Calculated properties

At the HSE06 level, Bi substituting for Sn (4-fold site) in Sr2Zn4GaSn3 (P-4m2) (1 in 12) (remark: doubtful: it includes the strain energy of another functional's geometry) shows a substitution energy of 0.16 eV. At the HSE06 level, the (110) surface plane of tetragonal Mn2GaGe (I4mm) (5.7 Å slab) shows a density of electronic states g(E) within roughly 0.2 eV on either side of the Fermi level of 0.286 states/eV per atom, an electron spin polarization in an energy window around EF of 20.25 % and a largest single-site spin moment (m_max) of 4.189 μB. According to HSE06, a (110) slab of Ir5CoAl4 (around 8 Å in thickness) (remark: doubtful: the cells may be in different spin or electronic states, so their differences needn't come from the stated change) has a magnetization M of 0.33 μB/atom. At the HSE06 level, a Si-on-Ge substitution (Si_Ge) in monoclinic Cu2GeO3 (Cc) (25% Si doping) shows a cell parameter a of 5.705 angstrom, a length of lattice vector b of 10.52 angstrom, a c lattice constant of 5.335 angstrom, an average distance from the dopant site to its 4 nearest neighbors of 1.641 angstrom and a ΔV_atom/V_atom of -1.952 %.